DFT results

With ωB97M-V//PBE0-D3(BJ), we obtain for the gas-phase reaction Ti(C5Me5)(OMe)3 + H2 → TiH(OMe)3 + C5Me5H (remark: not checked against measurements) an apparent enthalpy barrier of the single step at 298 K, relative to infinitely separated reactants of 218.2 kJ/mol, an activation Gibbs energy ΔG‡ at 298 K and 1 bar for a single step, with separated reactants as the zero of energy of 258 kJ/mol, an activation Gibbs energy ΔG‡ at 500 K and 1 bar for a single step, with separated reactants as the zero of energy of 286 kJ/mol and an activation Gibbs energy ΔG‡ at 700 K and 1 bar for a single step, with separated reactants as the zero of energy of 314 kJ/mol.
Calculations on an O atom (bonded to 1 In, 2 Ga and 1 Zn; 3.24 Å from the defect) at an O vacancy (charge +2; the missing O was bonded to 3 In and 1 Zn; nearest metals In at 2.1 Å, In at 2.4 Å, Zn at 2.5 Å, In at 2.8 Å and Zn at 3.1 Å) in amorphous In-Ga-Zn oxide (In:Ga:Zn = 2:1:1) with r²SCAN (remark: not checked against measurements; a learned potential made the glass; includes a lasting rearrangement of the glass; without the cell's charged background, about 0.2 eV higher per unit of positive charge; with the core hole its sign may differ) yield an O 1s binding energy shift in the initial-state approximation, relative to the O mean in the pristine film of 0.08 eV and an O 1s BE shift (initial state only, same atom, defective minus pristine) of -0.10 eV.